DFT results

C54 TiSi2, (100) slab, film 3.6 angstroms in thickness by DFT-LDA => mean nearest-neighbour distance 2.430 angstrom, film thickness t from the outermost nuclear positions 2.196 angstrom, shortest nearest-neighbor distance 2.416 angstrom
Bi3AlGa2 [I-4m2], (100) slab, film 6.7 angstroms in thickness by DFT (PBEsol) => mean nearest-neighbour distance 2.739 angstrom, film thickness t from the outermost nuclear positions 5.055 angstrom, shortest nearest-neighbor distance 2.729 angstrom
SnGeSe2 [Pmc2_1], free-standing 2D crystal, thickness of 3 layers by rev-vdW-DF2 => mean nearest-neighbour distance 2.640 angstrom, geometric thickness (center to center of the outermost atoms) 14.10 angstrom, average layer spacing d_avg 5.634 angstrom
Al3Ga2InN6 [Cm], (010) slab, film 14.4 angstroms in thickness by DFT (PBEsol) => mean nearest-neighbour distance 1.893 angstrom, film thickness t from the outermost nuclear positions 13.25 angstrom, shortest nearest-neighbor distance 1.787 angstrom
Sn2CuAu [P-6m2], (11-20) slab, film 6.3 angstroms in thickness by DFT (PBEsol) => mean nearest-neighbour distance 2.586 angstrom, film thickness t from the outermost nuclear positions 4.369 angstrom, shortest nearest-neighbor distance 2.351 angstrom
NbNaO2 [P6_3/mmc], (11-20) slab, film 6.0 angstroms in thickness by DFT (PBE) => mean nearest-neighbour distance 2.088 angstrom, film thickness t from the outermost nuclear positions 5.339 angstrom, shortest nearest-neighbor distance 1.928 angstrom
GaIn2Se3 [Cm], free-standing 2D crystal, thickness of 2 layers by PBE+D3(BJ) => mean nearest-neighbour distance 2.561 angstrom, geometric thickness (center to center of the outermost atoms) 13.62 angstrom, average layer spacing d_avg 8.227 angstrom
GaAlSbBi, (11-20) film, about 9 Å thick (on the ordered crystal's own axes), with P for the outermost Bi by DFT (PBE) => mean nearest-neighbour distance 2.553 angstrom, geometric thickness (center to center of the outermost atoms) 6.940 angstrom, first-neighbor distance from a substitutional site to the film's host atoms 2.373 angstrom
LiRuGa2, (110) film, about 11 Å thick, with Ge for the outermost Ga by DFT (PBE) => mean nearest-neighbour distance 2.586 angstrom, geometric thickness (center to center of the outermost atoms) 9.008 angstrom, first-neighbor distance from a substitutional site to the film's host atoms 2.550 angstrom
L12 TiPt3 [Pm-3m], (111) surface, 4.5 Å film by DFT (PBEsol) => mean nearest-neighbour distance 2.572 angstrom, film thickness t from the outermost nuclear positions 2.301 angstrom, shortest nearest-neighbor distance 2.572 angstrom
RuIr [P-6m2], (11-20) surface, 8.1 Å film by DFT (PBEsol) => mean nearest-neighbour distance 2.571 angstrom, film thickness t from the outermost nuclear positions 6.518 angstrom, shortest nearest-neighbor distance 2.568 angstrom
AlGaO3 [R-3], (11-20) slab, film 9.8 angstroms in thickness by DFT (PBEsol) => mean nearest-neighbour distance 1.854 angstrom, film thickness t from the outermost nuclear positions 9.341 angstrom, shortest nearest-neighbor distance 1.758 angstrom
NiCo2Si6 [P-3m1], (11-20) slab, film 3.8 angstroms in thickness by DFT (PBE) => mean nearest-neighbour distance 2.298 angstrom, film thickness t from the outermost nuclear positions 2.112 angstrom, shortest nearest-neighbor distance 2.280 angstrom
Ru, (10-10) slab, thickness ≈ 12 Å, Fe substituted for the outermost Ru by DFT (PBE) => mean nearest-neighbour distance 2.609 angstrom, geometric thickness (center to center of the outermost atoms) 9.785 angstrom, first-neighbor distance from a substitutional site to the film's host atoms 2.567 angstrom
Co2B [I4/mcm], (101) slab, film 4.8 angstroms in thickness by DFT (PBEsol) => mean nearest-neighbour distance 2.048 angstrom, film thickness t from the outermost nuclear positions 3.509 angstrom, shortest nearest-neighbor distance 2.021 angstrom
fcc Pd, (111) slab, film 13.4 angstroms in thickness by DFT (PBEsol) => mean nearest-neighbour distance 2.739 angstrom, film thickness t from the outermost nuclear positions 11.21 angstrom, shortest nearest-neighbor distance 2.738 angstrom
Sn2Ru [I4/mcm], (101) slab, film 8.5 angstroms in thickness by DFT (PBEsol) => mean nearest-neighbour distance 2.686 angstrom, film thickness t from the outermost nuclear positions 6.989 angstrom, shortest nearest-neighbor distance 2.646 angstrom
MgZnO2 [Cmmm], (100) surface, 3.9 Å film by DFT (PBE) => mean nearest-neighbour distance 1.934 angstrom, film thickness t from the outermost nuclear positions 2.757 angstrom, shortest nearest-neighbor distance 1.913 angstrom
NaCl-type HfC, (001) slab, film 9.3 angstroms in thickness by DFT (PBE) => mean nearest-neighbour distance 2.276 angstrom, film thickness t from the outermost nuclear positions 6.988 angstrom, shortest nearest-neighbor distance 2.233 angstrom
ZnLi2Si3 [P3m1], (11-20) slab, film 6.1 angstroms in thickness by DFT (PBE) => mean nearest-neighbour distance 2.501 angstrom, film thickness t from the outermost nuclear positions 4.466 angstrom, shortest nearest-neighbor distance 2.339 angstrom
Al2Ga3As2Sb3 [R3m], (11-20) slab, film 4.3 angstroms in thickness by DFT (PBE) => mean nearest-neighbour distance 2.535 angstrom, film thickness t from the outermost nuclear positions 2.934 angstrom, shortest nearest-neighbor distance 2.418 angstrom
ZnZrHf [I4mm], (110) slab, film 11.4 angstroms in thickness by DFT (PBEsol) => mean nearest-neighbour distance 2.819 angstrom, film thickness t from the outermost nuclear positions 9.412 angstrom, shortest nearest-neighbor distance 2.755 angstrom
TlAlPAs [P3m1], (11-20) surface, 4.1 Å film by DFT (PBEsol) => mean nearest-neighbour distance 2.396 angstrom, film thickness t from the outermost nuclear positions 2.606 angstrom, shortest nearest-neighbor distance 2.321 angstrom
Hf4ZrC2N3 [Imm2], (010) surface, 6.9 Å film by DFT (PBE) => mean nearest-neighbour distance 2.232 angstrom, film thickness t from the outermost nuclear positions 4.716 angstrom, shortest nearest-neighbor distance 2.167 angstrom